SnNi3Ge2 (#71)
functional: r²SCAN
net magnetic moment: 0.00 μB per atom

MnTa2F12 (R-3)
functional: r²SCAN+U+rVV10
formation energy: -3.40 eV per atom

Y3O3SeCl (#166), (0001)-oriented surface
functional: r²SCAN+rVV10
surface energy: 0.11 J/m²

CuMg2Sr2BaLiP4 (#143)
functional: HSE
formation energy: -1.02 eV per atom

WRu2Ir (P4/mmm)
functional: r²SCAN
density: 16.91 g/cm³
energy above competing phases: 63 meV/atom
cohesive energy: 7.10 eV/atom
states at Fermi level: 0.67 per eV per atom

ReMoKO7 (#36), (010)-oriented surface
functional: r²SCAN+U+rVV10
ionization potential: 5.82 eV

Sn2TeI2 (#166)
functional: rev-vdW-DF2
net magnetic moment: 0.00 μB per atom

SnZrTe (#129)
functional: r²SCAN+rVV10
density: 7.71 g/cm³
cohesive energy: 4.81 eV/atom
states at Fermi level: 0.22 per eV per atom
experiment: density 7.826 g/cm³ (tetragonal, calculated from X-ray cell)

Bi2RhNiY2 (#115)
functional: r²SCAN
bulk modulus: 91 GPa

Zr2Co3Sn2 (R3m)
functional: r²SCAN
bulk modulus: 134 GPa

Rh3GaAs2 (Pnma)
functional: r²SCAN+rVV10
bulk modulus: 181 GPa

MgBa2Te3 (#62)
functional: r²SCAN+rVV10
density: 5.08 g/cm³
energy above competing phases: -7 meV/atom
cohesive energy: 4.06 eV/atom